Task: estimate the HSE06+D3 result for Al5InGa2Te4Se4 [Pm].
Answer: formation energy referenced to the R3m phases of In3GaTe2Se2 and Al3GaTe2Se2 -0.080 meV atom⁻¹

Task: estimate the HSE06+D3 result for AlIn5Ga2Te4Se4 [Pm, monoclinic].
Answer: formation energy referenced to the R3m phases of In3GaTe2Se2 and Al3GaTe2Se2 -2.147 meV atom⁻¹